First-principles data

BaCd2(110) surface (No. 74), 6.6 Å thick film by DFT (PBEsol) -> computed VBM–CBM gap 0.0 eV
MgZn2WN4(100) surface (No. 121), 9.4 Å thick film by HISS -> computed VBM–CBM gap 1.8 eV
Ni3AuInBi (No. 156) by MS-PBEl -> computed VBM–CBM gap 0.0 eV
Ti5Ir6Zn(001) surface (No. 71), 18.5 Å thick film by r2SCAN+D3(BJ)-ATM -> computed VBM–CBM gap 0.0 eV